{"compound": "Ba2CrO5", "space_group": "C2/m", "method": "r2SCAN", "D_calc [g/cm^3]": 4.65, "energy above the convex hull of competing phases [meV per atom]": 8, "atomization energy per atom [eV/atom]": 5.32}
{"compound": "rubidium tetraperoxoniobate", "space_group": "I-42m", "method": "HSEsol", "calculated band gap Eg [eV]": 4.62}
{"compound": "La3SiN", "space_group": "Pnma", "method": "r2SCAN", "D_calc [g/cm^3]": 6.03, "energy above the convex hull of competing phases [meV per atom]": 22, "atomization energy per atom [eV/atom]": 5.21, "total DOS at the Fermi energy [per eV per atom]": 0.82}
{"compound": "beta-SnS", "space_group": "Cmcm", "system": "interstitial Cu", "method": "the study of a defect (r²SCAN+rVV10, against HSE06's band edges)", "mid-gap defect formation energy in the most favourable chemical-potential limit [eV]": 0.47, "ΔEf of the interstitial (EF at mid-gap, μ of the pure element) [eV]": 0.47}
{"compound": "bismuth(III) oxide", "space_group": "Pccn", "method": "the study of doping limits (r²SCAN, against HSE06's band edges)", "CBM energy minus n-type Fermi-level pinning energy [eV]": 0.51, "p-type doping limit above the VBM [eV]": 1.18}
{"compound": "Ni3Si2O5(OH)4", "space_group": "P31m", "method": "r²SCAN+U+rVV10", "D_calc [g/cm^3]": 3.63, "energy above the convex hull of competing phases [meV per atom]": -8}
{"compound": "AlTi2O5", "space_group": "Cmcm", "method": "r²SCAN+U", "formation energy from the elements [eV/atom]": -3.25}
{"compound": "Pd2AuBi(110)", "space_group": "Fm-3m", "method": "RPBE", "Ead of O using RPBE [eV]": 2.08}
{"compound": "Ni7Si", "space_group": "Fm-3m", "method": "r2SCAN", "net magnetic moment μ [μB/atom]": 0.47}
{"compound": "Ni3ZnC", "space_group": "Pm-3m", "system": "(100) surface, no spin", "method": "r2SCAN", "specific surface energy [J m-2]": 1.67}
{"compound": "NaCa3Al5SiO13", "space_group": "P1", "method": "r²SCAN+U ΔSCF, scaled to measurement", "est. first 4f-to-5d transition energy of Ce(III) in absorption [eV]": 3.56}
{"compound": "lanthanum scandate(12-32)", "space_group": "R-3c", "method": "r2SCAN", "specific surface energy [J m-2]": 1.38}
{"compound": "Ta5W5Mo2", "space_group": "C2/m", "method": "r2SCAN", "formation energy from the elements [eV/atom]": -0.12}
{"compound": "LuAg2", "space_group": "I4/mmm", "method": "r²SCAN+rVV10", "shear modulus of elasticity [GPa]": 41, "elastic modulus [GPa]": 107}
{"compound": "Zr3Ni4Ge4", "space_group": "Immm", "method": "r2SCAN", "volume per atom [Å³/atom]": 15.0}
{"compound": "D03 Cu3Al(110)", "method": "r2SCAN", "Ead (intact H2O, r2SCAN) [eV]": -0.55}
{"compound": "La8Ge5Bi", "space_group": "I-4", "system": "species: N2 O2", "method": "r2SCAN", "energy released on N2 uptake [eV per molecule]": 5.28, "gravimetric N2 uptake in the first step [%]": 0.6, "energy released on O2 uptake [eV per molecule]": 11.75, "gravimetric O2 uptake in the first step [%]": 0.7}
{"compound": "NiGa15Bi8P8", "space_group": "C2", "method": "r²SCAN+rVV10", "volume per atom [Å³/atom]": 24.7}
{"compound": "YNiSn(101)", "space_group": "Pnma", "system": "NSP calculation", "method": "r2SCAN", "specific surface energy [J m-2]": 1.12}
{"compound": "Ba3MgO(100)", "space_group": "Pm-3m", "method": "r2SCAN", "Ead (intact H2, r2SCAN) [eV]": -0.09}
{"compound": "Pd7Ga3", "space_group": "C2/m", "method": "r2SCAN", "shear modulus of elasticity [GPa]": 54, "elastic modulus [GPa]": 147}
{"compound": "KInTe2", "space_group": "I4/mcm", "method": "r2SCAN", "r2SCAN-calculated ε_inf": 6.87}
{"compound": "hexagonal pentatitanium trisilicide", "method": "r²SCAN+rVV10", "degree of elongation of the equilibrium particle shape": 1, "particle flatness (Wulff model)": 1.142, "dominant facet family's share of the equilibrium crystal shape (ECS) area [%]": 31, "average surface energy γ_avg of the Wulff particle [J m-2]": 2.50, "formation energy ΔEf for a 5 nm crystallite [eV/atom]": -0.524, "ECS sphericity": 0.97}
{"compound": "corundum-type Mg4Ta2O9", "space_group": "P-3c1", "method": "DD-r²SCANH with spin-orbit coupling", "calculated band gap Eg [eV]": 7.34}